r²SCAN predicts that the (113) face of LaTa3N6 (lanthanum tantalum nitride) (No. 11) has a specific surface energy of 1.23 J/m².